r²SCAN shifted to the HSE06 gap run on Y2LiNaS4 [Imma] finished: refractive index for 589 nm light polarised parallel to the a-axis = 2.36, index of refraction for b-polarized light (589 nm) = 2.35, refractive index for 589 nm light polarised parallel to the c-axis = 2.35